First-principles data

crystal & system & functional & remark & total cross section for ionization by electron impact at 100 eV [Å²] & total cross section for ionization by electron impact at 200 eV [Å²] & total cross section for ionization by electron impact at 500 eV [Å²] & total cross section for ionization by electron impact at 1000 eV [Å²] \\
\hline
gaseous ZnCl(OiPr) & name: chloro(isopropoxo)zinc & binary-encounter-Bethe (BEB) theory on G0W0 levels//ωB97X-D3(BJ) & not checked against measurements & 16.0 & 13.3 & 8.25 & 5.16 \\